rev-vdW-DF2 run on (0001) surface of β-Si3N4 bearing 6.0 NH2 and 6.0 NH per square nanometer, band of the twist of CH2 bonded to C and N (mixed with the rock of CH3 bonded to C; one mode per cell) at the reacting site after the step N-Hf(NH2)(NEtMe)2* + NH3 → N-Hf(NH2)2(NEtMe)* + HNEtMe (earlier: Hf(NEtMe)4 binds at N-H and loses NEtMe as HNEtMe, then NH3 replaces the grafted group's NEtMe with NH2, releasing HNEtMe), simulation cell of 1.5 nm² (remark: such values missed their lab check in r2SCAN+rVV10; the product may have lower forms) finished: harmonic vibrational frequency = 1251 cm-1
r2SCAN ΔSCF on r2SCAN+rVV10 geometries run on bare Ta(110) surface, Si atom (in H3NSi3; bonded to H, N and Si, and to 3 Ta of the surface; one of 2 alike) of reacted trisilylamine (split into H3NSi3 (on Ta) and 6 × H (on Ta)), 0.81 nm⁻² coverage (remark: its lab check passed, but had no case like this; other products may be lower) finished: EB(Si 2p3/2) (EF = 0, calibrated to one experimental line) = 99.70 eV
DFT (r2SCAN) run on (Be, Hf)-codoped w-GaN with Be on 8.33% and Hf on 8.33% of cation sites, fully relaxed, single Ga40Be4Hf4N48 SQS (remark: the same calculation in r2SCAN+rVV10 missed its lab check) finished: high-frequency dielectric constant perpendicular to the c axis = 5.54, optical dielectric constant along the c-axis = 5.73
binary-encounter-Bethe (BEB) theory on Hartree-Fock orbitals with an ωB97M-V threshold run on gaseous SnFI, name: fluoroiodotin (remark: this method missed its lab check) finished: maximum total electron-impact ionization cross section = 9.79 Å²
r2SCAN+rVV10 run on shorted KNbO3-based FeCAP (P4mm phase, (001) orientation) with V(001) electrodes, 17 cation planes thick, ending in KO, bcc V strained to fit the film, started as one domain, polarity named as it started (remark: the same calculation in HSE06 missed its lab check; the electrode is strained by up to 5.8%; the film split into two opposed domains, so its polarization and field are only means; sensitive to the k-mesh; carriers spilled into the film in r2SCAN+rVV10, so barriers and fields reflect a pinned band edge, not the interface; rough, as the potential in the film isn't linear) finished: φBn at the interface where P points from the electrode into the film = -0.45 eV, n-type SBH (polarization into the interface) = -0.46 eV, EF − EV at the interface that the polarisation points away from = 2.40 eV, hole injection barrier at the electrode to which the polarization points = 2.40 eV
r2SCAN+rVV10 run on a rearranged form of bare monoclinic ZrO2(001), after adsorbing 0.9 HCl per nm², 1.07 nm² cell finished: initial-state mean Bader charge of the surface oxygen atoms that go on to bond 1 added H = -1.27 e, mean net atomic charge (Bader) after modification, surface O with 1 added H neighbours = -1.29 e, mean interatomic distance, prior to modification, along the O–Zr back bonds that stay intact, for surface O binding 1 added H = 1.993 angstrom, post-modification average O–Zr back-bond distance (unbroken bonds) at surface O sites with 1 added H = 2.191 angstrom
HSE06-D3(BJ)//r2SCAN+rVV10 run on Ge(100)-(2×1), with one H on each dimer atom, etch step (*Ge)2(*GeH)GeBr + Br2(g) → (*Ge)2GeBr2 + *GeHBr (Br2 breaking the Ge-Ge dimer bond), 1.28 nm² cell (remark: not checked against measurements) finished: ΔE_ads prior to reaction (< 0 when bound) = -0.49 eV, energy of reaction (infinitely separated reactants to product) = -2.36 eV
r2SCAN+rVV10 run on polar orthorhombic (Pca21) Hf0.5Zr0.5O2 with Al on 6.25% of the cation sites and H on 3.12% of the anion sites, stress-free, one quasi-random Hf15Zr15Al2O62H2 cell (remark: not checked against measurements) finished: a-axis lattice parameter = 5.253 angstrom, cell length b = 5.013 angstrom, cell parameter c = 5.037 angstrom
DFT (r2SCAN) run on In-Zn-O in the amorphous phase (In:Zn at. ratio 5:1), Zn atom (bonded to 4 O; 3.19 Å from the defect) at an O vacancy (charge +2; the missing O was bonded to 2 In and 1 Zn; nearest metals Zn at 2.3 Å, In at 2.3 Å, In at 2.5 Å, Zn at 3.0 Å and Zn at 3.1 Å) (remark: such values missed their lab check; a learned potential made the glass) finished: electric quadrupole interaction constant C_Q(⁶⁷Zn) = 14.0 MHz, EFG asymmetry parameter η = 0.85
transition-state theory on RPBE//r2SCAN+rVV10 run on H-covered InN(0001)-2×2 with N adatoms, reaction NH2(g) + H* → NH3(g) (abstraction by a radical) at a surface N adatom, 1.30 nm² cell (remark: r2SCAN+rVV10 missed its lab check on barriers; the products lie above the transition state; the surface has already gained unpaired spins) finished: log10[k(400 °C)/s⁻¹], starting from the adsorbed state = 11.2, log10[k(550 °C)/s⁻¹], starting from the adsorbed state = 11.6, log10[k(700 °C)/s⁻¹], starting from the adsorbed state = 11.9
r2SCAN-D4/SMD//B3LYP-D4 run on the aqueous cleavage of the Sn-O bond of Sn(CH3)(OH)2-OSn(OH)2CH3 (a cluster model of a tin-oxo resist) by HBr, 3 further explicit waters, etchant at 1 mol/L, its parts already together, a path on which the metal first binds the new group (remark: this method missed its lab check; includes the metal's uptake of water; the metal may hold too few waters; forms with a further bridge, which can be much lower, were left out) finished: relative Gibbs energy of the pre-reactive complex (25 °C, separated reactants as zero) = -45.2 kJ/mol, Gibbs free energy of the first transition state (Sn-Br bond formation) relative to the separated reactants at 25 °C = -36.3 kJ/mol, Gibbs free energy of TS2 (Sn–O bond cleavage) relative to the separated reactants at 25 °C = -43.9 kJ/mol, ΔGPC relative to isolated reactants (T = 25 °C) = -53.4 kJ/mol
r2SCAN ΔSCF on r2SCAN+rVV10 geometries run on hydroxylated monoclinic HfO2(-111) surface (2.3 terminal OH/nm², 2.3 bridging OH/nm²), surface Hf atom (bonded to 7 O; 1.8 Å below the adsorbate-free surface's top heavy atom) beside intact adsorbed TaF5, 0.76 nm⁻² coverage (remark: its lab check passed, but had no case like this; partly dissociated, with a bond stretched by over 18%; a bond of the surface opens; less sure for a transition metal in a compound) finished: ΔBE(Hf 4f7/2) vs. the substrate peak = 0.00 eV, Hf 4f7/2 XPS shift due to initial-state effects, measured from the substrate's own peak = -0.12 eV, final-state contribution to the Hf 4f7/2 core-level shift relative to the substrate peak = 0.12 eV
hybrid DFT (HSE06) run on zinc blende cadmium telluride, Ru atom occupying a Cd lattice site (RuCd), net spin moment: 0 μB for charge +2, 1 μB for charge +1 (remark: from an extrapolated curve; such barriers missed their lab check, and real ones can be far lower) finished: classical thermal barrier for electron capture from the 1D configuration-coordinate model, starting charge state +2 = 1.04 eV
r2SCAN ΔSCF run on amorphous indium gallium zinc oxide with an atomic ratio of In:Ga:Zn = 1:1:2, Ga atom (neighbours O at 1.82, 1.85 and 1.86 Å; H at 1.65 Å; nearest metal Ga at 3.01 Å; 1.65 Å from the defect) at an O vacancy holding one H (charge +1; as H on metal; the missing O was bonded to 1 Ga and 2 Zn; nearest metals Ga at 1.9 Å, Zn at 1.9 Å, Zn at 2.5 Å, Ga at 3.3 Å and Zn at 3.4 Å) (remark: not checked against measurements; a learned potential made the glass; without the cell's charged background, about 0.2 eV higher per unit of positive charge) finished: Ga 2p core-level binding energy shift relative to the Ga average in the defect-free film = 0.35 eV
HSE06-D3(BJ)//r2SCAN+rVV10 run on CdF2(111), reaction Cd* + F* + Hacac(g) → Cd(acac)* + HF(g) at a top Cd atom (originally bonded to 7 F), 1.50 nm² cell (remark: not checked against measurements) finished: reaction energy for uptake of the ligand = -0.09 eV
HSE06 ΔSCF on r2SCAN geometries run on amorphous In-Ga-Zn oxide (In:Ga:Zn = 3:2:1), O atom (of a hydroxyl; neighbours Zn at 2.14 Å (which has 5 O), In at 2.18 Å (5 O), In at 2.36 Å (6 O), In at 2.50 Å (6 O); H at 0.978 Å; 0.98 Å from the defect) at interstitial H (charge +1; as a hydroxyl; nearest metals In at 2.3 Å, In at 2.5 Å, In at 2.6 Å, Zn at 2.7 Å and In at 2.8 Å) (remark: a learned potential made the glass; without the cell's charged background, about 0.2 eV higher per unit of positive charge) finished: O 1s core-level binding energy shift relative to the O average in the defect-free film = 1.21 eV
RPBE run on copper (No. 225), periodically ordered alloy containing 1 Os_Cu per 16 Cu lattice sites, Cu15Os (charge state 0, space group Im-3m) finished: mean lattice parameter ⟨a⟩ (host-cell basis) = 3.689 angstrom
LDA on r2SCAN+rVV10 geometries run on shorted Ru(0001)/t-Hf0.5Zr0.5O2(100) (P42/nmc)/Ru(0001) capacitor, 8 cation planes thick, ordered alloy, clamped to the polar phase's lattice, pseudocubic indices, fourfold axis in the plane along the polar phase's long axis, hcp Ru strained to fit the film, abrupt single-domain model (remark: not checked against measurements; the electrode is strained by up to 5.9%) finished: ΔE vs. the same capacitor with a polar film = 73 meV per formula unit, part of the energy relative to the polar capacitor that comes from the two interfaces and the field = 0.16 J/m^2
r2SCAN+rVV10 run on tetragonal SrTiO3(001) with SrO termination, initially bare, after exchange of 7.4 O/nm², each for 2 Cl, cell area 1.21 nm² (remark: a rebuilt layer, which a real surface needn't reach; from a provisional projection) finished: average Ti-O back-bond ICOHP before surface modification (bonds that stay intact, surface Ti that receives 1 added Cl) = -4.44 eV, mean ICOHP of the intact Ti–O back bonds after modification, for surface Ti bonded to 1 added Cl = -4.75 eV
DFT (r2SCAN) run on In-Ga-O in the amorphous phase (In:Ga at. ratio 1:5), O atom (bonded to 1 In and 2 Ga; 3.04 Å from the defect) (the lower in coupling of 2 such) at an O vacancy holding one H (charge -1; as H on metal; the missing O was bonded to 1 In and 2 Ga; nearest metals Ga at 1.4 Å, Ga at 1.6 Å, In at 2.4 Å, Ga at 2.8 Å and Ga at 3.4 Å) (remark: such values missed their lab check; a learned potential made the glass; metals trap two of the electrons, and in HSE06 such forms are almost never as stable as charge +1) finished: ¹⁷O quadrupolar coupling constant C_Q = 4.25 MHz, EFG asymmetry parameter η = 0.72
PBEsol ΔSCF on r2SCAN+rVV10 geometries run on InP(110) (clean surface), surface P atom (bonded to 3 In, and to Mo of the adsorbate; 0.3 Å below the adsorbate-free surface's top heavy atom) beside intact adsorbed MoO2Cl2, 0.68 nm⁻² coverage (remark: its lab check passed, but had no case like this) finished: P 2p3/2 BE (vs. E_vac of the adsorbate-free surface, one-point calibration to experiment) = 133.89 eV, ΔBE(P 2p3/2) vs. the substrate peak = 0.38 eV
LDA on r2SCAN+rVV10 geometries run on short-circuited Mo(110)/Hf0.5Zr0.5O2(001)/Mo(110) capacitor with a polar Pca2_1 film, 8 cation planes thick, ordered alloy, bcc Mo strained to fit the film, abrupt single-domain model, polarization counted from cubic fluorite, with 1 O removed for each outermost cation at its top interface, at the top electrode (remark: the same calculation in r2SCAN+rVV10 missed its lab check; includes any change in the interface's bonding) finished: switching-induced shift of the electron injection barrier (P away from minus toward the electrode) = 0.70 eV
PW6B95-D3(BJ)//ωB97X-D3(BJ) run on precursor complex in the gas-phase ligand metathesis of WH(O)2Cl with BH3 giving WH2(O)2 and BH2Cl, 2S+1 = 1 (remark: not checked against measurements) finished: relative enthalpy at 298 K (vs. separated reactants) = -142.6 kJ/mol
binary-encounter-Bethe (BEB) theory on G0W0 levels//ωB97X-D3(BJ) run on gaseous Zr(NHMe)(NMe2)3, name: tris(dimethylamido)(methylamido)zirconium (remark: not checked against measurements) finished: rate coefficient for ionization by electron impact (Maxwell–Boltzmann distribution, k_BT_e = 2 eV) = 1.8e-15 m³/s, rate coefficient for ionization by electron impact (Maxwell–Boltzmann distribution, k_BT_e = 3 eV) = 1.1e-14 m³/s, rate coefficient for ionization by electron impact (Maxwell–Boltzmann distribution, k_BT_e = 5 eV) = 6.1e-14 m³/s, rate coefficient for ionization by electron impact (Maxwell–Boltzmann distribution, k_BT_e = 10 eV) = 2.8e-13 m³/s
rev-vdW-DF2 run on an antiparallel bilayer of GaSe-type AlSe on GaSe in AbbA CbbC stacking, sites lettered from the bottom, anions in capitals, strained to a common lattice (remark: not checked against measurements; sensitive to the choice of valence shells) finished: total energy relative to AbbA BaaB stacking = -1.22 meV per unit cell, interlayer spacing d (between the facing atomic planes) = 3.224 angstrom
r2SCAN on r2SCAN+rVV10 geometries run on HfS2:Nb (space group P-3m1) with Nb substituting 2.08% of Hf, [Nb_Hf] = 3.1×10²⁰ cm⁻³, bulk layered crystal, periodic array of neutral dopants, at the undoped r2SCAN+rVV10 lattice, site symmetry 2/m, no spin-orbit coupling (remark: not checked against measurements; another form is close in energy, and other methods may prefer it; other states lie between the host-like edges) finished: calculated bandgap shift upon doping, measured between the host-like band edges = -0.010 eV
binary-encounter-Bethe (BEB) theory on G0W0 levels//ωB97X-D3(BJ) run on gaseous As(CF3)3, name: tris(trifluoromethyl)arsine (remark: not checked against measurements) finished: total electron impact ionisation cross-section at 100 eV = 17.6 Å², total electron impact ionisation cross-section at 200 eV = 16.1 Å², total electron impact ionisation cross-section at 500 eV = 10.7 Å², total electron impact ionisation cross-section at 1000 eV = 6.79 Å²
r2SCAN+rVV10 run on GaN(0001) surface precovered with 3/4 ML OH and 1/4 ML H2O atop Ga, with 5.7 HCl per nm² then adsorbed, cell area 1.05 nm² (remark: a rebuilt layer, which a real surface needn't reach; the polar slab has an unscreened field; the starting surface has a lower form) finished: local LUMO energy in the slab's upper half (vacuum level as zero) = -4.36 eV
r2SCAN ΔSCF on r2SCAN+rVV10 geometries run on distorted form of the adsorbate-free c-TaN(100) surface, surface Ta atom (bonded to 5 N, and to O of the adsorbate; 0.4 Å below the adsorbate-free surface's top heavy atom) beside reacted SiMe3(OMe) (split into C3H9Si (on N) and CH3O (on Ta)), 0.65 nm⁻² coverage (remark: its lab check passed, but had no case like this; the thin slab distorts; the surface is metastable, as it has a lower form; the slab is probably too thin, so it may be 0.4 eV off; its calibration, in a metal, may not carry over; other products may be lower) finished: EB(Ta 4f7/2) (EF = 0, calibrated to one experimental line) = 24.26 eV
ωB97M-V/SMD//B3LYP-D4 run on aqueous oxidation of the Si-Sb bond of SiH2(OH)-SbH2 (a cluster model of antimony-doped silicon) by ClO⁻, one-step oxidation pathway at c_etchant = 1 M, model with 3 additional explicit H₂O (remark: this method missed its lab check; the change with temperature is unreliable; only the oxidant's O transfer was searched, and its Cl transfer may be much faster) finished: maximum Gibbs energy rise from the reactants or any minimum to a later transition state at 80 °C = 45.6 kJ/mol, log10 of the per-bond transition state theory rate in s⁻¹ at 80 °C in 1 M etchant = 6.1
DFT (PBEsol) run on Si0.5Ge0.5(100), with OH on each dimer's Si and H on its Ge, on alternate sides of the row, band of the O-H stretch of OH bonded to Si (2 modes per cell) at the reacting site before the step O-H* + Hf(NMe2)4 → O-Hf(NMe2)3* + HNMe2, simulation cell of 1.2 nm² (remark: one random arrangement of the alloy) finished: intensity-weighted harmonic frequency ΣI_iω_i/ΣI_i = 3694 cm-1
r2SCAN+rVV10//rev-vdW-DF2 run on SiH3CH3* → SiH2CH3* + H* step on Si-terminated NiSi2(111) at a CH2CHCH2 precoverage of 5.2 nm⁻², A = 1.15 nm² (remark: the same calculation in rev-vdW-DF2 missed its lab check on clean surfaces' barriers; the layer has a lower arrangement that the search missed; the surface itself rearranges; the search may have missed a lower arrangement of the layer) finished: transition-state energy relative to the gas-phase reactant = 0.86 eV, change in transition-state energy from the clean surface, with both energies relative to the gas = 0.46 eV